{"formula": "O_N substitution in the TiN(001)/amorphous SiO2/TiN(001) sandwich containing 1.7 extra O per nm²", "case": "in the interfacial atomic layer of the electrode at interface 1, 5 Ti nearest neighbours, areal density 8.6×10¹³ cm⁻²", "xc": "LAK", "remark": "one site in one model", "Bader charge on O [e]": -1.42}
{"formula": "O interstitial in a TiN(111)/amorphous HfO2/TiN(111) stack with 5.2 additional O per nm²", "case": "within the electrode, d = 2.5 Å from interface 1, 8.6×10¹³ cm^-2", "xc": "LAK", "remark": "one site in one model; only metastable here", "Bader charge on O [e]": -1.23}
{"formula": "interstitial O in a stack of amorphous SiO2 between Pt(111) electrodes", "case": "3.9 Å inside the electrode from interface 1, 9.9×10¹³ per cm²", "xc": "hybrid DFT (HSE06)", "remark": "one site in one model; run without spin", "Bader charge on O [e]": -0.82}
{"formula": "indium monoarsenide (InAs)", "case": "interstitial O", "xc": "r2SCAN+rVV10", "oxygen Bader net charge at a total defect charge of 0 [e]": -1.21}